DFT results

Formula & Space group & System & Theory & Remark & Result \\
\hline
AgAl$_{3}$ (0 0 1) surface & C2/m & 9.9 Å thick layer & PBE & - & surface formation energy 0.75 J/m² \\
GeSi7 & P3m1 & Sb substituting for Ge, 1 in 4 & r2SCAN & - & substitutional energy 1.16 eV \\
SnPS3 & R-3 & sheet, 2 layers & r2SCAN+rVV10 & - & cleavage energy 0.25 J/m² \\
NaBi & P4/mmm & (110) surface, 14.4 Å film & PET-OMat-S (machine-learned potential) & - & surface formation energy 0.20 J/m² \\
Mn$_{3}$CuAs$_{2}$ & P4mm & phosphorus at the arsenic position ($\mathrm{P_{As}}$) (next to 4 Cu and 5 Mn), 25% P-doped & PBE & - & density of states N(E) averaged over approximately E$_{F}$ ± 0.4 eV 0.598 states/eV per atom; degree of spin polarisation around E$_{F}$ -30.83 %; total spin magnetic moment of the cell 13.06 Bohr magnetons; maximum spin magnetic moment on a single atom 3.071 Bohr magnetons \\
InVO$_{3}$ & R32 & - & PET-OMat-S (machine-learned potential) & - & G$_{H}$ 58.22 GPa; Young's modulus E in the Hill approximation 156.9 GPa; C11 273.4 GPa; C12 161.1 GPa; C13 120.2 GPa; C33 219.6 GPa \\
ordered Sn$_{0.5}$Si$_{0.5}$O$_{2}$ & C222$_{1}$ & - & PBEsol & - & bulk modulus B$_{0}$ 10 GPa \\
Li$_{3}$ZnSn (11$\bar{2}$0) surface & R3m & 9.1 Å thick layer & PBEsol & - & surface formation energy 0.86 J/m² \\
ordered Ba$_{1.5}$Sr$_{0.5}$H$_{3}$NSe$_{6}$ & P$\bar{6}$ & - & revPBE+D3(BJ) & doubtful: it includes the strain energy of another functional's geometry & formation enthalpy -0.45 eV atom⁻¹ \\
ordered Sb$_{2}$S$_{0.5}$Se$_{0.5}$Te$_{2}$ & Pm & - & r2SCAN+D4 & - & calculated smallest direct gap 0.466 eV \\
L10 AgPd & P4/mmm & - & r2SCAN & - & calculated band gap E$_{g}$ 0.00 eV \\
GaAl$_{2}$P$_{3}$ (11$\bar{2}$0) surface & P3m1 & 3.9 Å thick layer & PBE & - & calculated band gap E$_{g}$ 2.16 eV \\